DFT results

near-interface Si-O bond (regular, non-defective) in the SiO2/Si0.75Ge0.25(001) stack, Si0.75Ge0.25 strained to Si, 0.8 Å into the amorphous SiO2 from interface 1, total charge 0, reaction: among the atoms of Si-O + HCl, a step that breaks Cl-H and forms Si-Cl and O-H by HSE06 + transition-state theory with a kT/h prefactor (remark: one path at one site in one model; a more direct path may be much lower; not checked against measurements) => log10 of the zero-point-energy-corrected forward reaction frequency in Hz (s⁻¹) at 125 °C -4.4, log10 of the zero-point-energy-corrected forward reaction frequency in Hz (s⁻¹) at 400 °C 2.9